Relaxed structures from a DFT study of Sn on Si's site next to interstitial Cu in Si (Fd-3m)

They can include metastable forms and reference structures, such as a clean host or a free molecule. Learned potentials proposed many of the starting structures, and made any amorphous part.

A periodic cell (CuSi215Sn, net moment 1 μB), relaxed in HSE06:
217
Lattice="16.3327 0 0 0 0 16.3327 0 -16.3327 0" pbc="T T T"
Si 0.682 -15.651 0.683
Si 11.567 -15.652 0.682
Si 6.13 -15.65 0.691
Si 3.404 -12.928 0.683
Si 8.847 -12.928 0.683
Si 14.29 -12.928 0.682
Si 0.683 -10.201 0.688
Si 6.125 -10.208 0.681
Si 11.568 -10.206 0.683
Si 3.404 -7.486 0.68
Si 8.846 -7.486 0.681
Si 14.289 -7.493 0.688
Si 0.681 -4.766 0.683
Si 6.124 -4.765 0.68
Si 11.568 -4.767 0.681
Si 3.405 -2.042 0.684
Si 8.84 -2.044 0.686
Si 14.289 -2.043 0.682
Si 4.764 -14.289 2.043
Si 10.207 -14.289 2.042
Si 15.652 -14.29 2.042
Si 2.043 -11.568 2.042
Si 7.485 -11.569 2.043
Si 12.928 -11.568 2.041
Si 4.764 -8.847 2.042
Si 10.207 -8.847 2.042
Si 15.652 -8.847 2.042
Si 2.043 -6.126 2.041
Si 7.485 -6.126 2.041
Si 12.928 -6.126 2.042
Si 4.764 -3.405 2.04
Si 10.207 -3.405 2.041
Si 15.652 -3.404 2.042
Si 2.042 -0.681 2.042
Si 7.487 -0.681 2.042
Si 12.929 -0.681 2.042
Si 3.405 -15.653 3.399
Si 8.84 -15.65 3.397
Si 14.289 -15.652 3.402
Si 0.681 -12.929 3.401
Si 6.124 -12.929 3.403
Si 11.567 -12.928 3.402
Si 3.404 -10.209 3.403
Si 8.846 -10.208 3.403
Si 14.289 -10.201 3.396
Si 0.683 -7.493 3.396
Si 6.125 -7.487 3.402
Si 11.568 -7.488 3.401
Si 3.404 -4.766 3.4
Si 8.847 -4.766 3.401
Si 14.29 -4.766 3.401
Si 0.682 -2.044 3.401
Si 6.13 -2.044 3.392
Si 11.567 -2.042 3.401
Si 15.655 -11.553 4.747
Si 15.65 -6.141 4.748
Si 4.779 -0.68 4.746
Si 10.194 -0.682 4.748
Si 2.046 -14.29 4.759
Si 7.485 -14.29 4.763
Si 12.929 -14.289 4.76
Si 4.764 -11.57 4.764
Si 10.207 -11.569 4.763
Si 2.043 -8.848 4.763
Si 7.485 -8.848 4.763
Si 12.928 -8.847 4.763
Si 4.763 -6.126 4.763
Si 10.206 -6.131 4.758
Si 2.044 -3.405 4.759
Si 7.482 -3.407 4.756
Si 12.929 -3.403 4.761
Si 15.652 -0.681 4.758
Si 0.691 -15.66 6.112
Si 6.125 -15.652 6.121
Si 11.541 -15.646 6.098
Si 3.403 -12.931 6.125
Si 8.842 -12.927 6.121
Si 14.289 -12.901 6.096
Si 0.681 -10.206 6.123
Si 6.124 -10.209 6.124
Si 11.567 -10.207 6.122
Si 3.404 -7.489 6.123
Si 8.847 -7.488 6.123
Si 14.29 -7.488 6.122
Si 0.683 -4.79 6.099
Si 6.127 -4.768 6.121
Si 11.572 -4.776 6.112
Si 3.43 -2.046 6.097
Si 8.832 -2.039 6.11
Si 14.294 -2.043 6.118
Si 15.686 -14.234 7.428
Si 10.169 -3.441 7.448
Si 15.651 -3.441 7.448
Si 2.083 -0.684 7.449
Si 12.894 -0.679 7.441
Si 4.765 -14.291 7.486
Si 10.199 -14.288 7.483
Si 2.046 -11.565 7.485
Si 7.485 -11.568 7.485
Si 12.929 -11.565 7.484
Si 4.764 -8.849 7.484
Si 10.207 -8.848 7.484
Si 15.652 -8.847 7.485
Si 2.044 -6.13 7.484
Si 7.481 -6.133 7.482
Si 12.929 -6.128 7.486
Si 4.769 -3.407 7.482
Si 7.482 -0.682 7.483
Si 14.22 -15.524 8.718
Si 0.799 -2.163 8.726
Si 3.407 -15.655 8.85
Si 8.834 -15.647 8.841
Si 6.125 -12.927 8.847
Si 11.541 -12.903 8.841
Si 3.405 -10.205 8.847
Si 8.84 -10.203 8.845
Si 14.289 -10.207 8.846
Si 0.682 -7.488 8.845
Si 6.13 -7.497 8.845
Si 11.567 -7.488 8.847
Si 3.43 -4.792 8.843
Si 8.832 -4.779 8.85
Si 14.294 -4.771 8.846
Si 11.52 -2.075 8.814
Si 6.127 -2.044 8.845
Si 0.691 -12.918 8.854
Si 2.083 -14.255 10.211
Si 7.482 -14.288 10.209
Si 12.894 -14.247 10.206
Si 4.779 -11.552 10.207
Si 10.194 -11.553 10.21
Si 15.652 -11.564 10.208
Si 2.042 -8.847 10.208
Si 7.487 -8.847 10.208
Si 12.929 -8.847 10.208
Si 4.779 -6.143 10.209
Si 10.194 -6.141 10.207
Si 15.652 -6.131 10.208
Si 2.083 -3.44 10.205
Si 7.482 -3.406 10.207
Si 12.894 -3.448 10.21
Si 4.771 -0.681 10.208
Si 10.179 -0.681 10.208
Cu 12.954 -0.681 10.208
Sn 15.724 -0.681 10.208
Si 6.127 -15.651 11.571
Si 11.52 -15.619 11.602
Si 3.43 -12.903 11.573
Si 8.832 -12.915 11.566
Si 14.294 -12.923 11.57
Si 0.682 -10.206 11.571
Si 6.13 -10.198 11.572
Si 11.567 -10.206 11.569
Si 3.405 -7.489 11.569
Si 8.84 -7.492 11.572
Si 14.289 -7.487 11.57
Si 0.691 -4.777 11.562
Si 6.125 -4.768 11.57
Si 11.541 -4.791 11.575
Si 3.407 -2.039 11.566
Si 8.835 -2.048 11.575
Si 0.799 -15.532 11.69
Si 14.22 -2.171 11.698
Si 4.769 -14.288 12.934
Si 2.044 -11.564 12.933
Si 7.482 -11.562 12.934
Si 12.929 -11.566 12.93
Si 4.764 -8.846 12.932
Si 10.207 -8.846 12.932
Si 15.652 -8.847 12.932
Si 2.046 -6.13 12.931
Si 7.485 -6.126 12.931
Si 12.929 -6.129 12.932
Si 4.765 -3.403 12.93
Si 10.199 -3.406 12.933
Si 7.482 -0.68 12.933
Si 10.169 -14.254 12.968
Si 15.651 -14.253 12.968
Si 15.686 -3.461 12.988
Si 2.083 -0.678 12.967
Si 12.894 -0.683 12.975
Si 8.832 -15.655 14.306
Si 14.294 -15.652 14.298
Si 3.43 -15.649 14.319
Si 0.683 -12.904 14.318
Si 6.127 -12.927 14.295
Si 11.573 -12.918 14.304
Si 3.404 -10.206 14.294
Si 8.847 -10.206 14.293
Si 14.29 -10.207 14.294
Si 0.681 -7.488 14.293
Si 6.124 -7.486 14.292
Si 11.568 -7.487 14.294
Si 3.403 -4.764 14.291
Si 8.842 -4.767 14.295
Si 14.289 -4.793 14.321
Si 0.691 -2.035 14.304
Si 6.125 -2.042 14.295
Si 11.541 -2.048 14.318
Si 2.044 -14.289 15.657
Si 7.481 -14.287 15.66
Si 12.929 -14.291 15.655
Si 4.763 -11.568 15.654
Si 10.206 -11.564 15.658
Si 15.65 -11.554 15.668
Si 2.043 -8.847 15.653
Si 7.485 -8.846 15.653
Si 12.928 -8.847 15.654
Si 4.764 -6.125 15.652
Si 10.208 -6.126 15.653
Si 15.655 -6.142 15.669
Si 2.046 -3.404 15.657
Si 7.485 -3.404 15.654
Si 12.929 -3.405 15.656
Si 4.779 -0.682 15.67
Si 10.194 -0.679 15.668
Si 15.652 -0.681 15.658

A periodic cell (CuSi215Sn, charge +1), relaxed in HSE06:
217
Lattice="16.3327 0 0 0 0 16.3327 0 -16.3327 0" pbc="T T T"
Si 11.567 -15.651 0.685
Si 0.683 -15.649 0.684
Si 6.13 -15.65 0.69
Si 3.405 -12.927 0.684
Si 8.847 -12.927 0.683
Si 14.292 -12.927 0.684
Si 0.684 -10.2 0.688
Si 6.125 -10.207 0.682
Si 11.569 -10.206 0.683
Si 3.404 -7.486 0.681
Si 8.846 -7.487 0.682
Si 14.289 -7.493 0.688
Si 0.682 -4.766 0.683
Si 6.123 -4.766 0.681
Si 11.567 -4.767 0.683
Si 3.406 -2.042 0.684
Si 8.839 -2.045 0.688
Si 14.29 -2.043 0.684
Si 4.764 -14.288 2.043
Si 10.207 -14.288 2.042
Si 15.653 -14.289 2.042
Si 2.044 -11.567 2.042
Si 7.485 -11.567 2.043
Si 12.929 -11.567 2.041
Si 4.764 -8.847 2.042
Si 10.206 -8.847 2.042
Si 15.653 -8.847 2.042
Si 2.044 -6.127 2.041
Si 7.485 -6.126 2.041
Si 12.929 -6.126 2.042
Si 4.764 -3.406 2.04
Si 10.207 -3.405 2.041
Si 15.653 -3.405 2.041
Si 2.043 -0.681 2.042
Si 7.486 -0.681 2.042
Si 12.929 -0.681 2.042
Si 3.406 -15.652 3.399
Si 14.29 -15.651 3.399
Si 8.839 -15.648 3.395
Si 0.682 -12.928 3.4
Si 6.123 -12.928 3.402
Si 11.567 -12.927 3.401
Si 3.404 -10.208 3.403
Si 8.846 -10.207 3.402
Si 14.289 -10.2 3.395
Si 0.684 -7.494 3.395
Si 6.125 -7.487 3.402
Si 11.569 -7.488 3.401
Si 3.405 -4.767 3.4
Si 8.847 -4.766 3.4
Si 14.292 -4.767 3.4
Si 0.683 -2.045 3.4
Si 6.13 -2.044 3.393
Si 11.567 -2.042 3.398
Si 15.656 -11.552 4.747
Si 15.651 -6.142 4.747
Si 4.779 -0.68 4.747
Si 10.194 -0.682 4.745
Si 2.047 -14.289 4.759
Si 7.483 -14.289 4.761
Si 12.93 -14.289 4.757
Si 4.764 -11.568 4.763
Si 10.207 -11.567 4.762
Si 2.044 -8.848 4.762
Si 7.485 -8.848 4.762
Si 12.929 -8.847 4.762
Si 4.764 -6.127 4.762
Si 10.205 -6.131 4.758
Si 2.045 -3.406 4.757
Si 7.481 -3.408 4.756
Si 12.93 -3.403 4.758
Si 15.653 -0.68 4.755
Si 0.69 -15.661 6.112
Si 6.125 -15.65 6.122
Si 11.536 -15.641 6.096
Si 3.404 -12.93 6.124
Si 8.84 -12.923 6.118
Si 14.288 -12.902 6.096
Si 0.682 -10.205 6.122
Si 6.123 -10.208 6.123
Si 11.567 -10.206 6.122
Si 3.405 -7.489 6.122
Si 8.847 -7.488 6.122
Si 14.292 -7.489 6.122
Si 0.686 -4.793 6.096
Si 6.126 -4.768 6.121
Si 11.576 -4.775 6.113
Si 3.43 -2.046 6.098
Si 8.834 -2.036 6.111
Si 14.299 -2.047 6.117
Si 15.687 -14.234 7.428
Si 10.169 -3.441 7.447
Si 15.655 -3.444 7.445
Si 2.083 -0.684 7.45
Si 12.895 -0.677 7.432
Si 4.764 -14.29 7.485
Si 10.198 -14.283 7.478
Si 2.046 -11.564 7.483
Si 7.483 -11.566 7.484
Si 12.93 -11.562 7.483
Si 4.764 -8.848 7.483
Si 10.207 -8.847 7.483
Si 15.653 -8.847 7.484
Si 2.045 -6.131 7.483
Si 7.481 -6.133 7.48
Si 12.93 -6.13 7.486
Si 4.77 -3.407 7.481
Si 7.481 -0.681 7.484
Si 14.219 -15.518 8.713
Si 0.795 -2.162 8.726
Si 3.409 -15.655 8.849
Si 8.839 -15.641 8.836
Si 6.125 -12.927 8.845
Si 11.536 -12.901 8.836
Si 3.406 -10.205 8.847
Si 8.839 -10.2 8.843
Si 14.29 -10.204 8.846
Si 0.683 -7.489 8.844
Si 6.13 -7.496 8.845
Si 11.567 -7.49 8.846
Si 3.43 -4.791 8.842
Si 14.299 -4.771 8.842
Si 11.52 -2.082 8.807
Si 6.125 -2.044 8.845
Si 0.69 -12.918 8.856
Si 8.834 -4.778 8.853
Si 2.083 -14.255 10.211
Si 7.481 -14.289 10.208
Si 12.895 -14.238 10.205
Si 4.779 -11.553 10.207
Si 15.653 -11.56 10.208
Si 10.193 -11.55 10.209
Si 2.043 -8.847 10.208
Si 7.486 -8.847 10.208
Si 12.929 -8.847 10.208
Si 4.779 -6.141 10.209
Si 10.193 -6.144 10.207
Si 15.653 -6.133 10.208
Si 12.895 -3.456 10.211
Si 2.083 -3.439 10.205
Si 7.481 -3.405 10.208
Si 4.77 -0.681 10.208
Si 10.179 -0.681 10.208
Cu 12.948 -0.681 10.205
Sn 15.719 -0.68 10.208
Si 6.125 -15.65 11.571
Si 11.521 -15.613 11.609
Si 3.43 -12.903 11.574
Si 8.834 -12.916 11.563
Si 14.3 -12.922 11.574
Si 0.683 -10.205 11.572
Si 6.13 -10.198 11.571
Si 11.567 -10.204 11.57
Si 3.406 -7.489 11.569
Si 8.839 -7.493 11.573
Si 14.29 -7.49 11.571
Si 0.69 -4.776 11.56
Si 6.124 -4.767 11.571
Si 11.536 -4.792 11.58
Si 8.839 -2.052 11.58
Si 3.409 -2.039 11.567
Si 0.795 -15.531 11.69
Si 14.218 -2.175 11.702
Si 4.77 -14.287 12.934
Si 2.045 -11.563 12.933
Si 7.481 -11.561 12.936
Si 12.93 -11.564 12.93
Si 4.764 -8.846 12.933
Si 10.207 -8.847 12.933
Si 15.653 -8.847 12.932
Si 2.046 -6.13 12.933
Si 7.483 -6.128 12.932
Si 12.929 -6.132 12.933
Si 4.764 -3.403 12.931
Si 10.197 -3.411 12.939
Si 7.481 -0.68 12.932
Si 10.169 -14.253 12.968
Si 15.655 -14.25 12.971
Si 15.686 -3.46 12.987
Si 2.083 -0.678 12.966
Si 12.895 -0.684 12.984
Si 8.834 -15.658 14.305
Si 3.43 -15.648 14.318
Si 14.299 -15.647 14.299
Si 0.686 -12.901 14.32
Si 6.126 -12.926 14.295
Si 11.576 -12.919 14.303
Si 3.405 -10.205 14.294
Si 8.847 -10.205 14.294
Si 14.292 -10.205 14.294
Si 0.682 -7.488 14.294
Si 6.123 -7.486 14.293
Si 11.567 -7.488 14.295
Si 3.404 -4.764 14.292
Si 8.839 -4.771 14.298
Si 14.287 -4.792 14.32
Si 11.536 -2.053 14.32
Si 0.69 -2.033 14.303
Si 6.124 -2.044 14.294
Si 2.045 -14.288 15.658
Si 7.482 -14.285 15.66
Si 12.93 -14.291 15.658
Si 4.764 -11.567 15.654
Si 10.205 -11.563 15.658
Si 15.651 -11.552 15.669
Si 2.044 -8.846 15.654
Si 7.485 -8.846 15.654
Si 12.929 -8.847 15.654
Si 4.764 -6.125 15.653
Si 10.207 -6.127 15.655
Si 15.656 -6.142 15.669
Si 2.046 -3.405 15.657
Si 7.483 -3.405 15.655
Si 12.93 -3.405 15.659
Si 4.779 -0.681 15.669
Si 10.193 -0.679 15.671
Si 15.653 -0.681 15.661

A periodic cell (CuSi215Sn, charge +1), relaxed in HSE06:
217
Lattice="16.3327 0 0 0 0 16.3327 0 -16.3327 0" pbc="T T T"
Si 6.13 -15.65 0.69
Si 11.568 -15.651 0.685
Si 0.684 -15.649 0.683
Si 3.406 -12.927 0.683
Si 8.847 -12.928 0.683
Si 14.293 -12.927 0.683
Si 0.684 -10.2 0.688
Si 6.125 -10.207 0.681
Si 11.569 -10.206 0.682
Si 3.405 -7.486 0.68
Si 8.846 -7.487 0.681
Si 14.29 -7.493 0.688
Si 0.683 -4.766 0.683
Si 6.124 -4.766 0.68
Si 11.567 -4.767 0.682
Si 3.406 -2.042 0.683
Si 8.84 -2.046 0.688
Si 14.291 -2.043 0.684
Si 4.765 -14.288 2.042
Si 10.207 -14.288 2.042
Si 15.654 -14.289 2.042
Si 2.045 -11.567 2.042
Si 7.485 -11.568 2.042
Si 12.929 -11.568 2.041
Si 4.765 -8.847 2.041
Si 10.207 -8.847 2.041
Si 15.654 -8.847 2.041
Si 2.045 -6.127 2.041
Si 7.485 -6.127 2.04
Si 12.929 -6.127 2.041
Si 4.765 -3.406 2.04
Si 10.207 -3.406 2.041
Si 15.654 -3.405 2.041
Si 2.044 -0.681 2.041
Si 7.487 -0.681 2.041
Si 12.93 -0.681 2.041
Si 3.406 -15.652 3.399
Si 14.291 -15.651 3.399
Si 8.839 -15.649 3.395
Si 0.683 -12.928 3.4
Si 6.124 -12.928 3.402
Si 11.567 -12.927 3.4
Si 3.405 -10.208 3.402
Si 8.846 -10.207 3.401
Si 14.29 -10.201 3.395
Si 0.684 -7.494 3.395
Si 6.125 -7.487 3.401
Si 11.569 -7.488 3.4
Si 3.406 -4.767 3.399
Si 8.847 -4.767 3.4
Si 14.293 -4.767 3.399
Si 0.684 -2.045 3.399
Si 6.13 -2.044 3.392
Si 11.568 -2.043 3.398
Si 15.657 -11.552 4.746
Si 15.652 -6.142 4.746
Si 4.78 -0.68 4.747
Si 10.194 -0.682 4.744
Si 2.047 -14.289 4.759
Si 7.484 -14.289 4.761
Si 12.93 -14.289 4.756
Si 4.764 -11.569 4.763
Si 10.208 -11.567 4.761
Si 2.045 -8.848 4.761
Si 7.485 -8.848 4.762
Si 12.929 -8.847 4.762
Si 4.764 -6.127 4.761
Si 10.205 -6.131 4.757
Si 2.046 -3.406 4.757
Si 7.482 -3.408 4.756
Si 12.93 -3.403 4.758
Si 15.653 -0.681 4.755
Si 0.691 -15.662 6.112
Si 6.125 -15.65 6.121
Si 11.536 -15.641 6.096
Si 3.404 -12.93 6.124
Si 8.84 -12.923 6.117
Si 14.288 -12.902 6.096
Si 0.683 -10.206 6.122
Si 6.124 -10.208 6.122
Si 11.567 -10.206 6.121
Si 3.406 -7.489 6.121
Si 8.847 -7.489 6.122
Si 14.293 -7.489 6.121
Si 0.687 -4.793 6.095
Si 6.127 -4.768 6.12
Si 11.577 -4.776 6.113
Si 3.431 -2.046 6.097
Si 8.834 -2.036 6.111
Si 14.3 -2.047 6.117
Si 15.687 -14.234 7.428
Si 10.17 -3.441 7.447
Si 15.656 -3.444 7.445
Si 2.083 -0.684 7.45
Si 12.895 -0.678 7.432
Si 4.764 -14.291 7.485
Si 10.198 -14.283 7.477
Si 2.047 -11.564 7.483
Si 7.484 -11.566 7.483
Si 12.93 -11.562 7.483
Si 4.765 -8.848 7.483
Si 10.207 -8.848 7.483
Si 15.654 -8.848 7.483
Si 2.046 -6.131 7.482
Si 7.482 -6.133 7.48
Si 12.93 -6.13 7.485
Si 4.77 -3.407 7.481
Si 7.482 -0.681 7.483
Si 14.219 -15.519 8.713
Si 0.796 -2.163 8.726
Si 3.409 -15.655 8.849
Si 8.84 -15.642 8.836
Si 6.125 -12.927 8.844
Si 11.536 -12.902 8.836
Si 3.406 -10.205 8.846
Si 8.839 -10.201 8.843
Si 14.291 -10.204 8.845
Si 0.683 -7.489 8.843
Si 6.13 -7.496 8.844
Si 11.568 -7.49 8.846
Si 3.431 -4.791 8.842
Si 14.3 -4.772 8.841
Si 11.521 -2.082 8.806
Si 6.125 -2.044 8.844
Si 0.691 -12.918 8.856
Si 8.834 -4.778 8.852
Si 2.083 -14.255 10.211
Si 7.482 -14.289 10.208
Si 12.896 -14.238 10.204
Si 4.78 -11.553 10.207
Si 10.194 -11.55 10.209
Si 15.653 -11.561 10.207
Si 2.044 -8.847 10.208
Si 7.487 -8.847 10.208
Si 12.93 -8.847 10.208
Si 4.78 -6.141 10.208
Si 10.194 -6.144 10.206
Si 15.653 -6.134 10.208
Si 12.895 -3.456 10.211
Si 2.084 -3.439 10.205
Si 7.482 -3.405 10.207
Si 4.771 -0.681 10.208
Si 10.18 -0.681 10.208
Cu 12.949 -0.681 10.207
Sn 15.719 -0.68 10.207
Si 6.125 -15.65 11.571
Si 11.521 -15.612 11.608
Si 3.431 -12.903 11.573
Si 8.834 -12.916 11.563
Si 14.3 -12.923 11.574
Si 0.684 -10.205 11.572
Si 6.13 -10.198 11.571
Si 11.568 -10.204 11.57
Si 3.406 -7.489 11.569
Si 8.84 -7.494 11.573
Si 14.291 -7.49 11.57
Si 0.691 -4.777 11.559
Si 6.125 -4.767 11.571
Si 11.537 -4.793 11.58
Si 8.84 -2.053 11.579
Si 3.409 -2.039 11.566
Si 0.796 -15.531 11.69
Si 14.219 -2.175 11.702
Si 4.77 -14.287 12.934
Si 2.046 -11.563 12.933
Si 7.482 -11.562 12.935
Si 12.93 -11.564 12.93
Si 4.765 -8.846 12.933
Si 10.207 -8.847 12.933
Si 15.654 -8.847 12.932
Si 2.047 -6.13 12.932
Si 7.484 -6.128 12.932
Si 12.93 -6.132 12.932
Si 4.764 -3.404 12.93
Si 10.198 -3.411 12.938
Si 7.482 -0.68 12.932
Si 10.17 -14.253 12.968
Si 15.656 -14.25 12.971
Si 15.687 -3.46 12.987
Si 2.084 -0.678 12.966
Si 12.896 -0.684 12.983
Si 8.834 -15.658 14.305
Si 3.431 -15.648 14.318
Si 14.3 -15.647 14.299
Si 0.687 -12.901 14.32
Si 6.127 -12.926 14.295
Si 11.577 -12.919 14.302
Si 3.406 -10.205 14.294
Si 8.847 -10.206 14.293
Si 14.293 -10.205 14.294
Si 0.683 -7.489 14.293
Si 6.124 -7.486 14.293
Si 11.567 -7.488 14.294
Si 3.404 -4.764 14.291
Si 8.84 -4.771 14.298
Si 14.288 -4.792 14.319
Si 11.537 -2.053 14.319
Si 0.691 -2.033 14.303
Si 6.125 -2.044 14.294
Si 2.046 -14.288 15.658
Si 7.482 -14.286 15.66
Si 12.93 -14.291 15.657
Si 4.764 -11.567 15.654
Si 10.206 -11.563 15.658
Si 15.652 -11.552 15.669
Si 2.045 -8.846 15.654
Si 7.485 -8.846 15.653
Si 12.929 -8.847 15.653
Si 4.764 -6.126 15.652
Si 10.208 -6.127 15.654
Si 15.657 -6.142 15.669
Si 2.047 -3.405 15.657
Si 7.484 -3.405 15.655
Si 12.93 -3.405 15.659
Si 4.78 -0.682 15.668
Si 10.194 -0.68 15.671
Si 15.653 -0.681 15.661
